DFT results

[r2SCAN+rVV10] AlAsSeSi in P3m1: single-crystal elastic constant C11 = 125 GPa, single-crystal elastic constant C12 = 28.6 GPa, single-crystal elastic constant C13 = 11.0 GPa, single-crystal elastic constant C33 = 27.6 GPa, single-crystal elastic constant C44 = 7.4 GPa, single-crystal elastic constant C14 = -4.4 GPa
[r²SCAN] ScZrGe2 in P2/c: ratio of absorption cross-section to particle volume for a small sphere suspended in water at wavelengths of 400 to 700 nm = 13 μm²/μm³, ratio of absorption cross-section to particle volume for a small sphere suspended in water at wavelengths of 700 to 1350 nm = 5.0 μm²/μm³
[r2SCAN+rVV10] CrK2NpSe4 in P2/m: mean Bader effective charge Q_B of K = 0.79 e, mean Bader effective charge Q_B of Cr = 1.27 e, mean Bader effective charge Q_B of Np = 1.80 e, mean Bader effective charge Q_B of Se = -1.16 e
[r²SCAN] Ga2Na2S6Si in Fdd2: energy above the convex hull = 0.0 meV atom⁻¹, E_coh per atom = 3.81 eV per atom, mass density = 2.64 g/cm^3 [experiment: density = 2.662 g/cm³ (orthorhombic, calculated from X-ray cell)]
[r²SCAN] B19 VPt in Pmma: logarithmic derivative of the magnetic moment with respect to volume = 2.22, bulk modulus of elasticity = 221 GPa
[r²SCAN] Pr2Al3Ge4 in Cmce: mean atomic volume = 20.4 Å³ per atom
[r²SCAN] ClCrCsO3 in Pnma: K/G = 1.97, longitudinal wave velocity = 2.63 km s⁻¹, speed of sound (transverse waves) = 1.45 km s⁻¹, mean sound velocity v_m = 1.61 km s⁻¹, Debye temp. = 172 K, glass limit of κ_lat = 0.39 W/m-K
[r2SCAN+U] CrMnO24P6Ti3 in P1: number of 3d electrons per manganese atom in filled states = 5.1, Mn 3d-band center vs. VBM (occupied states) = -2.08 eV, number of 3d electrons per chromium atom in filled states = 3.9, Cr 3d-band center vs. VBM (occupied states) = -3.31 eV, number of 3d electrons per titanium atom in filled states = 1.9, Ti 3d-band center vs. VBM (occupied states) = -4.17 eV
[r2SCAN+rVV10] La3SSe2 in I4/mmm: ħω_p (intraband, unscreened) = 5.08 eV, smallest eigenvalue of the unscreened plasma frequency tensor = 4.63 eV, lowest volume plasmon energy E_p = 11.59 eV, −ε′/ε″ (633 nm) = 0.89, solar absorptance of an opaque sample = 41 %, luminous transmittance T_lum for a 10 nm thin film = 73 %
[r2SCAN+rVV10] MnTa2NbS8 in Pmm2: magnitude of the Mn spin magnetic moment with spin-orbit coupling = 2.52 μB, magnitude of the Nb spin magnetic moment with spin-orbit coupling = 0.06 μB, net spin magnetic moment including spin–orbit interaction = 0.00 μB per formula unit
[r2SCAN+rVV10] C9H20LiN3O2S in P-1: shear modulus of elasticity = 4.4 GPa, modulus of elasticity in tension = 11.6 GPa, ν = 0.30, mass density = 1.25 g/cm^3, bulk modulus of elasticity = 9.7 GPa, universal anisotropic index = 1.3
[r²SCAN] Fe4Pt5V in P4/mmm: electric field gradient V_zz at V = 1.74 ×10²¹ V/m², EFG asymmetry (V) = 0.00, V quadrupolar coupling constant C_Q (absolute value) = 2.18 MHz, frequency of the uppermost V NQR line = 0.468 MHz